First-principles data

| Formula | Symmetry | Case | Theory | Remark | Result |
|---|---|---|---|---|---|
| Sr2Mg17H | C2 | no spin | DFT-r2SCAN | - | calculated density 2.00 g cm⁻³; E_coh per atom 1.81 eV atom⁻¹; electronic DOS g(E_F) 0.381 per eV per atom |
| Sc3NiAl3Si2 | P-62m | - | DFT-r2SCAN | - | mean E_vac for a set of vacancies 1.59 eV |
| zinc-blende CdTe | F-43m | interstitial N | the study of a defect (r2SCAN, against HSE06's band edges) | - | ΔE_f of the defect at midgap under optimal growth conditions for its formation 4.60 eV; formation energy of the interstitial with the Fermi level at midgap, referenced to the pure element 3.57 eV |
| Ag16ScB15Se32 | I-4 | - | r2SCANh | - | calculated density 5.93 g cm⁻³; energy relative to competing phases 68 meV/atom |
| CaCd2P2 | P-3m1 | - | a search for surface states (r2SCAN) | may differ on a face or cut of like energy | calculated extent of unoccupied surface states into the band gap 0.00 eV; calculated energy by which filled surface states extend into the bandgap 0.02 eV; calculated total extent of surface states into the band gap 0.02 eV |
| YPtGe (201) | Pnma | - | DFT-r2SCAN | - | specific surface energy 1.39 J/m^2 |
| AlSiSe (0001) | R-3m | - | DFT-r2SCAN | - | specific surface energy 0.03 J/m^2 |
| SrLaFeSnO6 | Pc | - | DFT-HSE06 | - | largest local moment 4.04 μ_B; volume magnetization μ_0M 0.00 T; FM stabilisation energy against the most favourable competing order -20 meV per magnetic atom |
| Ni16Sn15GeO48 | R3 | - | r2SCAN+U | - | formation energy -1.62 eV atom⁻¹ |
| Hf3GaN | Cmcm | - | DFT-r2SCAN | - | particle elongation (Gibbs–Wulff construction) 1.08; ECS flatness 1.04; largest {hkl} Wulff area fraction 41 %; Wulff-averaged surface energy 2.08 J/m^2; E_form (5 nm NP) -0.859 eV atom⁻¹; degree of sphericity of the equilibrium crystal habit 0.94 |
| Ca7CdHf12O32 | Cm | - | DFT-r2SCAN | - | K_0 127 GPa |
| ordered Mg1.5Cd0.5Au3 (31-1) | P2_1/m | - | DFT-r2SCAN | - | work function 4.31 eV |